Simulation summary

Q: What does MS2 give for ScPt5Sb (space group P4/mmm, No. 123) (remark: doubtful: the average over energy may be far from the value at the Fermi level itself, and can even change the other way)?
A: The density of states within about 0.4 eV of the Fermi level is 0.247 states/eV per atom.

Q: What does SOGGA give for TiNb (space group P4/mmm, No. 123)?
A: The volume is 16.8 Å³ per atom.

Task: estimate the PBEsol+U+D3(BJ)-ATM result for H_{i}⁰ in BaUSi2O8 (space group Cmcm, No. 63) (24-atom supercell) (remark: doubtful: differences from other cells or methods may come from unequal k-meshes, smearings or other settings).
Answer: largest spin moment on one atom 0.602 μB

Q: What does r2SCAN+D3(BJ) give for S_{Se}⁰ (site 3 of 3) in Hf3ZrS5Se3 (space group P3m1, No. 156) (supercell size: 36 atoms, reference: pure elements)?
A: The formation energy is -0.50 eV.

Q: What does DFT-r2SCAN give for P substituting for Zn in wurtzite ZnO (space group P63mc) (1 in 24)?
A: The substitution energy is 2.68 eV.

Task: estimate the rVV10 result for Co_{S} (site 1 of 3) in hafnium trisulfide (space group P2_1/m, No. 11) (substituted fraction x = 1/24).
Answer: substitution energy 1.86 eV

Task: estimate the rVV10 result for V2MoAl (space group P42/mmc) (remark: doubtful: it includes the strain energy of another functional's geometry).
Answer: formation energy -0.16 eV per atom

Task: estimate the HSEsol result for the (100) surface of Sn2MnTe4 (space group C2/m) (13.5 Å film).
Answer: density of states within about 0.2 eV of the Fermi level 0.299 states/eV per atom, spin polarisation near the Fermi level 22.12 % and largest spin moment on one atom 4.309 μB

Task: estimate the DFT-r2SCAN result for a (110) slab of TiPdSi (space group Pnma, No. 62) (8.0 Å thick film).
Answer: mean distance to the nearest neighbour 2.436 Å, distance between the film's outermost nuclei 7.335 Å and shortest distance between two atoms 2.327 Å

Task: estimate the optB88-vdW result for the (110) surface of LaRhP (space group I41md) (4.3 Å film).
Answer: density of states within about 0.2 eV of the Fermi level 0.628 states/eV per atom

Task: estimate the HSE12 result for B_{i}⁰ in BaNi4Au8 (space group I4/mmm, No. 139) (26-atom supercell).
Answer: density of states within about 0.4 eV of the Fermi level 0.311 states/eV per atom

Q: What does MACE-MPA-0 (machine-learned potential) give for V_{Se}⁰ (site 1 of 3) in La8P3Se5 (space group R-3m, No. 166) (supercell size: 32 atoms, reference: pure elements)?
A: The formation energy is 4.67 eV.

Task: estimate the vdW-DF2 result for a (100) slab of Cu2InAlSe4 (space group I-42m, No. 121) (14.2 Å thick film).
Answer: ionization potential 4.94 eV

Q: What does DFT (LDA) give for V_{C}⁰ (next to 3 Nb and 3 Ta) in Ta3Nb2TiC6 (space group P-1, No. 2) (24-atom supercell)?
A: The density of states within about 0.4 eV of the Fermi level is 0.342 states/eV per atom.

Q: What does DFT-PBEsol give for a (110) slab of RbNa4I5 (space group C2/m, No. 12) (8.8 Å thick film)?
A: The ionization potential is 5.84 eV.

Q: What does DFT-HSE06 give for a (100)-oriented film of HfZrTa2Si2 (approximately 8 Å thick)?
A: The work function is 4.19 eV.